Formula	Symmetry	Theory	Colour CIELAB (L*)	Colour CIELAB (a*)	Colour CIELAB (b*)	Colour CIELAB (C*)
rhombohedral MgIn8Ga6	R-3	r2SCAN	92	-1	0.00	1
Ca2PtAs2	C2/m	r2SCAN	69	-1	2	2
rhombohedral ordered HgTe0.8S0.2	R3m	r2SCAN+rVV10	68	-1	6	6
monoclinic Ca4RuGa	C2/c	r2SCAN	78	2	2	3
tetragonal Nb2CoB2	P4/mbm	r2SCAN	77	0.00	0.00	0.00
orthorhombic Mo2Ir5Pd	Amm2	r2SCAN	83	1	-1	1
hexagonal Hf5Sn3Se	P6_3/mcm	r2SCAN	75	0.00	3	3
Ba2Au6GaGe	Immm	r2SCAN	76	2	11	11